DFT results

B-niobium pentoxide (space group C2/c, no. 15), Mo_Nb | HSE06 | minimum Mo–O interatomic distance in charge state +1 1.71 Å | Mo dopant offset from the lattice site at q = +1 0.03 Å | minimum Mo–O interatomic distance in charge state 0 1.70 Å | Mo dopant offset from the lattice site at q = 0 0.06 Å | minimum Mo–O interatomic distance in charge state -1 1.82 Å | Mo dopant offset from the lattice site at q = -1 0.12 Å
t-hafnium oxide, Moᵢ | DD-RSH-CAM (remark: this charge state isn't settled) | minimum Mo–O interatomic distance in charge state +6 1.81 Å | minimum Mo–O interatomic distance in charge state +5 1.98 Å | minimum Mo–O interatomic distance in charge state +3 2.09 Å | minimum Mo–O interatomic distance in charge state +2 2.11 Å | minimum Mo–O interatomic distance in charge state +1 2.12 Å | minimum Mo–O interatomic distance in charge state 0 2.09 Å